{"compound": "CrNiPd6", "space_group": "P4/mmm", "method": "DFT-PBEsol", "remark": "not the ground state; doubtful", "N(E) within ~0.2 eV of E_F [states/eV per atom]": 1.575, "near-E_F spin polarization [%]": 46.82, "shear modulus (VRH average) [GPa]": 74.53, "Hill Young's modulus E_H [GPa]": 198.5, "elastic constant C11 [GPa]": 321.0, "elastic constant C12 [GPa]": 108.4}